Simulation summary

Crystal, System, Method, Shortest bond of W (at its best place at the wall) [Å], Bader charge of W (at its best place at the wall) [e], Shortest bond of W (in its preferred domain) [Å], Bader charge of W (in its preferred domain) [e]
"W_Nb point defect in R3c LiNbO3, located at the 180° domain wall with wall plane (11-20)", "Y wall, defect charge +1 e, site (0.5, 0.5, 0.5) of the paraelectric rhombohedral parent cell, A_wall = 82 Å² per defect", r2SCAN+rVV10, 1.81, 3.15, 1.82, 3.15